compound & space group & method & result \\
\hline
CaPtP & I4$_{1}$md & r2SCAN meta-GGA & spectral extent of optical hyperbolicity 0.00 eV; avg. Im ε$_{inter}$ for λ from 800 to 2500 nm 26 \\
Sr$_{6}$PuO$_{8}$ & Fm$\bar{3}$m & r2SCAN meta-GGA & net magnetic moment μ 0.0 μB/atom \\
Mg2Sb & P4/nmm & r2SCAN meta-GGA & Sb 5s projected DOS at the Fermi level (states/eV per Sb atom) 0.047; Sb 5p projected DOS at the Fermi level (states/eV per Sb atom) 0.22 \\
CrNbS$_{5}$ & P2$_{1}$/m & r2SCAN+rVV10 & elastic constant C$_{44}$ 28.4 GPa; elastic constant C$_{55}$ 20.9 GPa; elastic constant C$_{66}$ 29.7 GPa; elastic constant C$_{15}$ -12.5 GPa; elastic constant C$_{25}$ -2.6 GPa; elastic constant C$_{35}$ -8.7 GPa \\
ordered W$_{0.25}$Mo$_{0.75}$Fe$_{2}$ & R3m & r2SCAN meta-GGA & shortest Fe–Fe distance 2.39 Å; shortest Mo–Fe bond length 2.80 Å; shortest W–Fe bond length 2.80 Å \\
K$_{2}$ZnBr$_{4}$ & P2$_{1}$ & r2SCAN+rVV10 & valence-band separation E$_{v1}$ − E$_{v2}$ 0.03 eV \\
Rb$_{2}$PuAs$_{2}$O$_{6}$ & P$\bar{3}$m1 & r2SCAN+U & rubidium electric field gradient (V$_{zz}$) 4.05 ×10²¹ V/m²; EFG asymmetry parameter η at the Rb site 0.09; modulus of the rubidium nuclear quadrupole coupling e²Qq/h 13.1 MHz; position of the highest-frequency peak in the rubidium NQR spectrum 6.55 MHz; arsenic electric field gradient (V$_{zz}$) -23.9 ×10²¹ V/m²; EFG asymmetry parameter η at the As site 0.01 \\
La$_{3}$Rh$_{8}$Pt & R$\bar{3}$m & r2SCAN meta-GGA & density 10.9 g/cm3 \\